DFT results

Task: estimate the rev-vdW-DF2 result for the reaction Me-amd* → CH3CNCH3* + CH3N* on Al-terminated NiAl(100) (Me-amd: N,N'-dimethylacetamidinate).
Answer: length of the breaking N-C bond in the transition state 1.98 Å, magnitude of the imaginary frequency at the transition state in the rigid-slab approximation 274 1/cm, Bader charge on the adsorbate in the transition state (net) -2.36 e and ZPE correction to the forward barrier -0.06 eV